{"compound": "gallium(III) antimonide-I", "system": "Mg at an interstitial site (Mg_i)", "method": "DD-RSH-CAM", "remark": "a lower state may be missing; a further charge may be stable; this method missed its lab check", "most positive thermodynamically stable charge state [e]": 2, "lower limit of the stable charge states [e]": 0.00}
{"compound": "gaseous SiMe2(nPr)", "system": "name: dimethyl(propyl)silicon", "method": "r2SCAN-D4//ωB97X-D3(BJ)", "remark": "not checked against measurements", "vertical ionization energy [eV]": 7.13, "adiabatic ionization energy (AIE) [eV]": 6.09, "EA (vertical) [eV]": 0.13, "VDE of the anion [eV]": 1.30}
{"compound": "amorphous Ga-Zn-O with Ga:Zn = 5:1", "system": "Ga atom (neighbours O at 1.84, 1.88, 1.89 and 1.98 Å; nearest metal Ga at 2.89 Å; 1.8 Å from the defect) at an O vacancy (charge +1; the missing O was bonded to 3 Ga; nearest metals Ga at 1.8 Å, Ga at 1.9 Å, Ga at 2.5 Å, Zn at 3.1 Å and Ga at 3.4 Å)", "method": "LAK on r2SCAN geometries", "remark": "a learned potential made the glass; this form is never the stable one in HSE06", "local s spin magnetization inside the PAW sphere [electrons]": 0.025, "spin-up minus spin-down p occupancy of the atom's PAW sphere [electrons]": 0.027, "spin-up minus spin-down d occupation in the atom's PAW sphere [electrons]": 0.010}
{"compound": "reaction AlCpI2* → AlI2* + (Cp)* on Al/Ir-terminated IrAl(110)", "method": "rev-vdW-DF2", "remark": "this method puts whole depositions too far uphill", "reaction energy at infinite separation of the adsorbed species [eV]": 0.28}
{"compound": "gas-phase reaction SeH(NCO) → SeH + NCO", "method": "ωB97M(2)//PBE0-D3(BJ)", "remark": "not checked against measurements", "bond-breaking enthalpy at 298 K [kJ/mol]": 249.6}
{"compound": "Re substitutional at the Se site of freestanding single-layer 2H-WSe2", "method": "r2SCAN+rVV10", "q at EF = E_VBM + Eg/2 [e]": 0.00}
{"compound": "amorphous In-Ga-Zn oxide (In:Ga:Zn = 3:1:2)", "system": "Zn atom (bonded to 4 O; 3.66 Å from the defect) at an O vacancy (charge +2; the missing O was bonded to 3 In and 1 Zn; nearest metals Zn at 1.9 Å, In at 1.9 Å, In at 2.6 Å, In at 2.9 Å and In at 3.0 Å)", "method": "DFT-r2SCAN", "remark": "not checked against measurements; a learned potential made the glass; without the cell's charged background, about 0.2 eV higher per unit of positive charge; with the core hole its sign may differ", "initial-state contribution to the Zn 1s binding energy shift from the average over Zn atoms in the defect-free film [eV]": -0.04, "defect-induced initial-state shift in the Zn 1s binding energy of the same atom [eV]": 0.43}
{"compound": "a-InGaZnO (In:Ga:Zn = 2:1:1)", "system": "In atom (neighbours O at 2.02, 2.11, 2.17, 2.17 and 2.39 Å; nearest metal In at 3.14 Å; 4.36 Å from the defect) at an O vacancy holding one H (charge 0; as H on metal; the missing O was bonded to 3 In and 1 Zn; nearest metals Ga at 1.7 Å, In at 1.8 Å, In at 2.3 Å, Zn at 2.9 Å and In at 3.6 Å)", "method": "LAK on r2SCAN geometries", "remark": "not checked against measurements; a learned potential made the glass; the isotropic part lacks core polarization; this form is never the stable one in HSE06", "¹¹⁵In Fermi contact hyperfine coupling [MHz]": 100, "smallest-magnitude principal value of the ¹¹⁵In hyperfine tensor [MHz]": 98.0, "principal value of A(¹¹⁵In) with the second-largest magnitude [MHz]": 98.0, "¹¹⁵In hyperfine interaction along the principal axis of strongest coupling [MHz]": 104}
{"compound": "PH3 adsorbate on the (110) face of fluorinated rutile SnO2, 4.7 terminal F/nm² and 4.7 bridging F/nm²", "system": "adsorbed without dissociation, 0.78/nm²", "method": "r2SCAN+rVV10", "remark": "at best metastable, as a reacted form is lower in r2SCAN+rVV10", "deformation energy of the surface [eV]": 0.05, "adsorbate preparation energy [eV]": 0.04, "interaction energy (E_int) of the distorted fragments, adsorbate and surface [eV]": -0.50, "nonlocal correlation contribution to the adsorption energy (dispersion) [eV]": -0.15, "change in zero-point vibrational energy on adsorption [eV]": 0.05, "highest harmonic wavenumber of the adsorbate [1/cm]": 2477}
{"compound": "H atom elimination from GeHBr upon gas-phase electron capture to leave the GeBr⁻ anion", "method": "CCSD(T)//ωB97X-D3(BJ)", "remark": "not checked against measurements", "thermochemical threshold at 0 K [eV]": 1.38}
{"compound": "otherwise H-covered Si(110)", "system": "band of the bend of SiH bonded to three Si (the lower in wavenumber of 2 such; one mode per cell) at the reacting site after the step Si2H5* → SiH* + SiH4(g) (at two bonded surface atoms (Si-Si2H5 and Si-H)), 1.3 nm² cell", "method": "r2SCAN+rVV10", "remark": "not checked against measurements; this method's intensities are noisy on Si and Ge, and weak ones by twofold or more; the product may have lower forms", "out-of-plane IR intensity per cell [km/mol]": 0.7}
{"compound": "amorphous Ga-Zn-O with Ga:Zn = 1:5", "system": "Zn atom (bonded to 4 O; 3.03 Å from the defect) (the lower in shift of 2 such) at an O vacancy holding two H (charge 0; as two H on metals; the missing O was bonded to 2 Ga and 1 Zn; nearest metals Ga at 1.7 Å, Zn at 1.9 Å, Ga at 2.9 Å, Zn at 3.4 Å and Zn at 3.6 Å)", "method": "DFT-r2SCAN", "remark": "not checked against measurements; a learned potential made the glass; includes a lasting rearrangement of the glass; with the core hole its sign may differ", "initial-state contribution to the Zn 1s binding energy shift from the average over Zn atoms in the defect-free film [eV]": -0.70, "defect-induced initial-state shift in the Zn 1s binding energy of the same atom [eV]": -0.54}
{"compound": "IrO3 + O channel of gas-phase IrO4 dissociation", "method": "PBE0-D3(BJ)//ωB97X-D3(BJ)", "remark": "not checked against measurements; the double hybrid and the other functionals disagree", "bond strength (BDE, 0 K) [eV]": 2.34}
{"compound": "reaction MoCp(CO)* → Mo(Cp)* + CO* on Mo(110)", "method": "r2SCAN+rVV10//rev-vdW-DF2", "remark": "the same calculation in rev-vdW-DF2 missed its lab check; close to its periodic image, so may depend on the cell's size", "activation barrier relative to the adsorbed reactant [eV]": 1.15}
{"compound": "the reaction C2H4* → 2 CH2* on Rh(211)", "method": "harmonic transition-state theory on RPBE//rev-vdW-DF2", "base-10 logarithm of the forward reaction rate constant in s⁻¹ at 200 °C": 1.8, "base-10 logarithm of the forward reaction rate constant in s⁻¹ at 300 °C": 3.8, "base-10 logarithm of the forward reaction rate constant in s⁻¹ at 400 °C": 5.2, "log₁₀(k_−1/s⁻¹), reverse step, per site with θ = 1 for each reacting adsorbate, T = 300 °C": 4.9, "log10 γ at 300 °C, γ = reaction probability per gas-surface collision": -4.7}
{"compound": "dissociative electron attachment to gas-phase BH producing B⁻ and H", "method": "PBE0-D3(BJ)//ωB97X-D3(BJ)", "remark": "not checked against measurements", "thermochemical threshold at 0 K [eV]": 2.88}
{"compound": "isolated neutral La–Tl atom pair", "system": "lowest state identified, negative values mean the thallium end is negative", "method": "scalar-relativistic r2SCAN", "dipole moment at R = 2.6 Å [D]": -2.95, "dipole moment at R = 2.8 Å [D]": -3.28}
{"compound": "initially bare β-Si3N4(10-10) surface at an adsorbed Cl coverage of 13.6 nm⁻²", "system": "surface unit cell of 1.32 nm²", "method": "HSE06//r2SCAN+rVV10", "remark": "a rebuilt layer, which a real surface needn't reach", "surface-modification-induced change in vacuum level relative to the electrostatic potential at the slab center [eV]": 0.11}
{"compound": "HF2⁻-induced Si–Si cleavage of Si(OH)3-SiH2OH in water (cluster model for Si)", "system": "1 M etchant, 3 more waters treated explicitly, associative channel", "method": "ωB97M-V/SMD//B3LYP-D4", "remark": "this method missed its lab check", "ΔE_elec of the reactant complex vs. separated reactants [kJ/mol]": -68.9, "electronic energy of TS1 (Si–F bond formation and H transfer) relative to the separated reactants [kJ/mol]": -41.1, "electronic energy of INT1 (adduct) relative to the isolated reactants [kJ/mol]": -51.9, "electronic energy change from the separated reactants to the second transition state, in which the Si–Si bond is cleaved [kJ/mol]": -16.3, "Eel(INT2, bond cleaved, new group on the center) − Eel(separated reactants) [kJ/mol]": -44.7, "ΔEel for separated reactants → TS3 (2 H transferred) [kJ/mol]": -26.6}
{"compound": "gaseous LiBr⁻", "system": "doublet, anion of: lithium bromide", "method": "ωB97X-D3(BJ)", "d(Li–Br) [Å]": 2.293}
{"compound": "m-hafnium dioxide", "system": "substitutional C on the O site (CO), threefold-coordinated O site, -2 charge state, free-carrier scattering neglected, defect concentration 1×10²⁰ cm⁻³", "method": "PBEsol (partly with r2SCAN force constants) + T-matrix and Boltzmann transport", "remark": "the same calculation in r2SCAN missed its lab check on dopants that give free carriers; the host's anharmonic force constants fit less well than usual", "⟨τph-def⁻¹⟩ at 1.5 THz (mass difference only) [ns⁻¹]": 0.00064, "⟨τph-def⁻¹⟩ at 2 THz (mass difference only) [ns⁻¹]": 0.0019, "⟨τph-def⁻¹⟩ at 3 THz (mass difference only) [ns⁻¹]": 0.011, "⟨τph-def⁻¹⟩ at 4 THz (mass difference only) [ns⁻¹]": 0.070, "⟨τph-def⁻¹⟩ at 6 THz (mass difference only) [ns⁻¹]": 1.1, "⟨τph-def⁻¹⟩ at 8 THz (mass difference only) [ns⁻¹]": 16}
{"compound": "SnO2 (P42/mnm) doped on the Sn site at an atomic ratio As/(As+Sn) of 4.17% (1.1×10²¹ cm⁻³)", "system": "periodic charge-neutral doping, pristine r2SCAN lattice constants, SOC not included", "method": "LAK on r2SCAN geometries", "remark": "the same calculation in HSE06 missed its lab check", "rigid-band blue shift of the absorption edge of the undoped host at the same electron density [eV]": 1.445, "electron optical mass (pristine host, rigid-band model, same carrier concentration) [m₀]": 0.408, "unscreened plasma frequency ħω_p (rigid-band model of the undoped host, same electron density) [eV]": 1.97}
{"compound": "MgCp2 adsorbed on Si0.5Ge0.5(100)-(2×1), with one Cl on each dimer atom", "system": "coverage 0.82 per nm², intact", "method": "r2SCAN+rVV10", "remark": "one random arrangement of the alloy; at best metastable, as a reacted form is lower in r2SCAN+rVV10", "q_ads (Bader, net) [e]": 0.03, "adsorption-induced vacuum level shift [eV]": -0.14}
{"compound": "am-Ga2O3", "system": "Ga atom (neighbours O at 1.85, 1.88, 1.92, 1.92 and 2.09 Å; nearest metal Ga at 2.88 Å; 4.54 Å from the defect) at an O vacancy (charge +1; the missing O was bonded to 2 Ga; nearest metals Ga at 1.7 Å, Ga at 1.9 Å, Ga at 3.0 Å, Ga at 3.5 Å and Ga at 3.6 Å)", "method": "LAK on r2SCAN geometries", "remark": "a learned potential made the glass; this form is never the stable one in HSE06", "local s spin magnetization inside the PAW sphere [electrons]": 0.001, "spin-up minus spin-down p occupancy of the atom's PAW sphere [electrons]": 0.000, "spin-up minus spin-down d occupation in the atom's PAW sphere [electrons]": 0.001}